According to r2SCAN, La$_{2}$RuAu (P4/mmm) has a ħω_p of 4.43 eV, a root-mean-square Fermi velocity of 4.89 ×10⁵ m/s, a λ × ρ$_{0}$ of 13.4 ×10⁻¹⁶ Ω m², a lowest free-carrier plasma energy of 4.27 eV, a largest principal value of ω$_{p}$ of 4.50 eV and a ρ$_{0λ}$ along the best axis of 12.5 ×10⁻¹⁶ Ω m².
According to r2SCAN, La$_{5}$Pt$_{2}$Au$_{2}$ (Cmce) has a ħω_p of 2.20 eV, a root-mean-square Fermi velocity of 2.32 ×10⁵ m/s, a λ × ρ$_{0}$ of 26.0 ×10⁻¹⁶ Ω m², a lowest free-carrier plasma energy of 1.95 eV, a largest principal value of ω$_{p}$ of 2.42 eV and a ρ$_{0λ}$ along the best axis of 22.2 ×10⁻¹⁶ Ω m².